DFT results

optB88-vdW gives Rb3TaSeTe3 (space group R3m) a calculated energy band gap of 1.40 eV.
DFT-HSE06 gives MgCdGe (space group F-43m) (+2.25% uniaxial strain along [111]) a calculated energy band gap of 0.00 eV.
DFT-HSE06 predicts that Be3HgS4 (space group P-43m) (in the Be3HgSe4 lattice) has a calculated energy band gap of 3.00 eV.
DFT-PBEsol predicts that ZrRuSi (space group P-62m) (+3% uniaxial strain along [11-20]) has a calculated energy band gap of 0.00 eV. As measured, unstrained ZrRuSi (Fe2P type, P-62m) has a band gap of 0 eV (a metal, no gap).